[HSE] orthorhombic BaCaIrAgN in Imma, orthorhombic: density of electronic states g(E) within roughly 0.2 eV on either side of the Fermi level = 0.372 states/eV per atom
[GGA-PBEsol] trigonal MgBe₅S₂Te₄ in P3m1, trigonal (remark: without LO-TO splitting): maximum zone-center phonon frequency (no LO-TO splitting) = 605 cm^-1
[DD-RSH-CAM] monoclinic GeTeH₂ in Cm, monoclinic: computed E_gap = 2.57 eV
[HISS] orthorhombic La₂Al₃Si in Pmm2, orthorhombic: V/N = 24.1 A^3/atom
[r²SCAN] monoclinic Bi₃SbO₂Te₄ in Cm, monoclinic, lattice fixed to that of Bi₃SbO₂Se₄ (remark: doubtful): low-frequency dielectric constant = 53.3
[r²SCAN] LaPd4Zn in Cmmm, -4.5% biaxial strain in the (100) plane, other dimensions held: density of electronic states g(E) within roughly 0.2 eV on either side of the Fermi level = 0.310 states/eV per atom, E_strain = 79.49 meV per atom, average in-plane normal stress (+ tensile, − compressive) = -17.67 GPa
[LDA] orthorhombic ordered Rb₀.₆Na₀.₄I in Immm, orthorhombic: V/N = 36.4 A^3/atom
[DSH] monoclinic Li₂AlIrO₄ in P2/m, monoclinic, (100) biaxial strain, ε = +2%: computed E_gap = 4.95 eV